{"formula": "missing O atom near the interface of an Al₂O₃ film on Ge(001)", "case": "in amorphous Al₂O₃, 0.4 Å from interface 1 (Al₂O₃ on the top Ge(001) surface), site bonded to 1 Al and 2 Ge", "xc": "HSE06 hybrid DFT", "remark": "one site in one model; the carrier is trapped on other atoms nearby; its rebonding leaves an atom further out short of a bond; this method missed its lab check", "isotropic hyperfine coupling constant A_iso of the 73Ge nucleus with the most spin density, charge state -1 [MHz]": -138.9}
{"formula": "V_O–F complex near the Ge(001)/GeO₂ interface", "case": "0.4 Å into the a-GeO₂ from interface 1", "xc": "HSE06 hybrid DFT", "remark": "one site in one model; this method missed its lab check", "isotropic hyperfine coupling constant A_iso of the 73Ge nucleus with the most spin density, charge state 0 [MHz]": -297.2}